DFT results

crystal & case & functional & remark & result \\
\hline
β-Si$_{3}$N$_{4}$(0001) slab carrying 6.0 OH and 6.0 NH surface groups per nm² & H2O adsorbed on a full inhibitor layer of bis(dimethylamino)dimethylsilane (bound by SiMe2(NMe2)2 + H* → SiC4H12N* + C2H7N; 2.0 per nm²), in-plane cell area 1.50 nm², pressure of the gas 10 Pa & transition-state theory on rev-vdW-DF2//r2SCAN+rVV10 & r2SCAN+rVV10 missed its lab check on layers' densities and losses; the slab has a lower form & log10 θ$_{eq}$ of the intact molecule at 250 °C, neglecting reactions -9.6 \\
amorphous SiO$_{2}$ with 4.1×10¹⁴ OH/cm² & MoO2Cl2 adsorbed on a full inhibitor layer of butanoic acid (bound by nPrCOOH + OH* → C4H7O2* + H2O; 3.4 per nm²), in-plane cell area 1.45 nm², pressure of the gas 10 Pa & transition-state theory on HSE06-D3(BJ)//r2SCAN+rVV10 & not checked against measurements; one patch of a glass that a learned potential made; the slab has a lower form; with estimated vibrations & log10 θ$_{eq}$ of the intact molecule at 400 °C, neglecting reactions -7.5 \\
clean Ru(0001) & (1,3-cyclohexadiene)(p-cymene)ruthenium adsorbed on a full inhibitor layer of bis(dimethylamino)dimethylsilane (bound by SiMe2(NMe2)2 → SiC6H17N2* + ½ H2; 1.9 per nm²), less one molecule per cell,, in-plane cell area 1.57 nm², pressure of the gas 10 Pa & transition-state theory on rev-vdW-DF2//r2SCAN+rVV10 & not checked against measurements; it binds more strongly between the inhibitors; rates may be too high at low temperature; with estimated vibrations & log10 θ$_{eq}$ of the intact molecule at 250 °C, neglecting reactions -4.3 \\
clean W(110) & bis(ethylbenzene)molybdenum adsorbed on a full inhibitor layer of (dimethylamino)trimethylsilane (bound by SiMe3(NMe2) → SiC5H14N* + ½ H2; 2.0 per nm²), less one molecule per cell,, in-plane cell area 1.48 nm², pressure of the gas 10 Pa & transition-state theory on optB88-vdW//r2SCAN+rVV10 & not checked against measurements; a structure isn't fully relaxed; with estimated vibrations & log10 θ$_{eq}$ of the intact molecule at 250 °C, neglecting reactions 0.0 \\